crystal	symmetry	case	method	result
rhombohedral Si5C3	R3m	+2% uniaxial deformation along [0001], cell otherwise fixed	DFT (PBEsol)	mean density of states in a window of roughly ±0.2 eV centred on E_F 0.240 states/eV per atom; strain-induced change in total energy 5.173 meV per atom; uniaxial tensile stress (negative in compression) 6.108 GPa
α′-Ag3In	Pm-3m	+0.5% [111] uniaxial strain	DFT (PBEsol)	mean density of states in a window of roughly ±0.2 eV centred on E_F 0.295 states/eV per atom; Fermi velocity averaged over the Fermi surface 12.21 10⁵ m/s
rhombohedral silver indium diselenide (AgInSe2)	R-3m	+1.5% uniaxial deformation along [1-100], cell otherwise fixed	DFT (r2SCAN)	mean density of states in a window of roughly ±0.2 eV centred on E_F 0.205 states/eV per atom; Fermi velocity averaged over the Fermi surface 3.379 10⁵ m/s; strain-induced change in total energy 1.680 meV per atom; uniaxial tensile stress (negative in compression) 1.538 GPa
orthorhombic Ag2CdPbSe2Te2	Fmm2	-	PBEsol+D3(BJ)	mean density of states in a window of roughly ±0.2 eV centred on E_F 0.318 states/eV per atom
tetragonal Nb4CuSn	I422	lattice fixed to that of Nb4CuGa	hybrid DFT (HSE06)	mean density of states in a window of roughly ±0.2 eV centred on E_F 0.549 states/eV per atom
orthorhombic Mo3AlGa2Sb3	Fmm2	(100)-plane biaxial strain: -0.8%	DFT (PBEsol)	mean density of states in a window of roughly ±0.2 eV centred on E_F 0.150 states/eV per atom; strain-induced change in total energy 2.562 meV per atom; average in-plane stress (tensile positive) -3.142 GPa
tetragonal ordered Zr0.25Ti0.75Cu	P4mm	-	r2SCAN+rVV10	mean density of states in a window of roughly ±0.2 eV centred on E_F 0.592 states/eV per atom
AgSn3	P4/mmm	-	DFT (r2SCAN)	mean density of states in a window of roughly ±0.2 eV centred on E_F 0.466 states/eV per atom; Fermi velocity averaged over the Fermi surface 10.17 10⁵ m/s; stiffness matrix element C11 79.26 GPa; stiffness matrix element C12 38.33 GPa; stiffness matrix element C13 58.84 GPa; stiffness matrix element C33 36.25 GPa